Computed values

r2SCAN predicts that ZnAlPS [Pmm2, no. 25] has a magnetic moment per atom of 0.00 μ_B/atom.
r2SCAN+U+rVV10 predicts that CuFeO3 [R-3, no. 148] has a magnetic moment per atom of 0.60 μ_B/atom.